- rhombohedral bismuth triselenide (R-3m), Cr(Bi): HSE06 hybrid DFT distance from the Cr atom to its nearest neighbour, Se (charge 0) 2.58 Å, displacement of the Cr atom from the lattice site (charge 0) 0.32 Å